{"formula": "orthorhombic Ba2Zn2Al", "sg": "No. 71", "xc": "DFT-HSE06", "formation energy from the elements [eV atom⁻¹]": -0.2}
{"formula": "trigonal KIrS2", "sg": "No. 164", "xc": "evGW0@r2SCAN", "calculated band-gap energy [eV]": 2.3}
{"formula": "GaAlSb2", "sg": "R3m", "case": "+1.2% biaxial strain in the (0001) plane", "xc": "WC", "strain-induced change in total energy [meV atom⁻¹]": 2.680, "mean in-plane stress σ∥ (positive = tensile) [GPa]": 1.344}
{"formula": "monoclinic RbCsZn2AsP", "sg": "No. 12", "xc": "DFT-r2SCAN", "remark": "doubtful", "CBM effective mass [m₀]": 0.40}